Simulation summary

At the GFN1-xTB (tight binding) level, W2Mo2S7Se (Pm) (-3% uniaxial strain along [010], other dimensions held) (remark: doubtful) shows a CBM effective mass of 1.03 m_0.